Computed values

Task: estimate the DFT-HSE06 result for tetragonal VPd2Ag (space group P4/mmm, #123).
Answer: E_f -0.20 eV/atom